DFT results

r2SCAN+rVV10 gives tetragonal KTlBr4 (space group I4_1/a, No. 88) a formation energy per atom of -1.07 eV atom⁻¹.
r2SCAN gives Cr3SiTe4 (space group P6/mmm) (no spin) a formation energy per atom of 0.32 eV atom⁻¹.
r2SCAN+U gives orthorhombic Y2NiSiO6 (space group Pna2_1, No. 33) a formation energy per atom of -3.17 eV atom⁻¹.
r2SCAN+rVV10 predicts that trigonal GaHfSbO6 (space group P-31c, No. 163) has a formation energy per atom of -2.23 eV atom⁻¹.
r2SCAN predicts that hexagonal Cr3Fe3Si2B (space group P-62m, No. 189) has a formation energy per atom of -0.15 eV atom⁻¹.
r2SCAN+rVV10 gives orthorhombic Cs2CuGaI6 (space group Imm2, No. 44) a formation energy per atom of -0.98 eV atom⁻¹.
r2SCAN+rVV10 predicts that trigonal BiInNbTe5 (space group P3, No. 143) has a formation energy per atom of -0.38 eV atom⁻¹.
r2SCAN+rVV10 predicts that orthorhombic InSn2As (space group Pmmn, No. 59) has a formation energy per atom of -0.10 eV atom⁻¹.
r2SCAN gives orthorhombic Y2Ge (space group Pnma, No. 62) a formation energy per atom of -0.76 eV atom⁻¹.
r2SCAN predicts that orthorhombic Ta2CuB2 (space group Pmmn, No. 59) has a formation energy per atom of -0.67 eV atom⁻¹.
r2SCAN+rVV10 predicts that tetragonal CuCoCr2Te6 (space group P-4m2, No. 115) has a formation energy per atom of -0.30 eV atom⁻¹.
r2SCAN+rVV10 gives orthorhombic Au2Sc2SnS4 (space group Amm2, No. 38) a formation energy per atom of -1.27 eV atom⁻¹.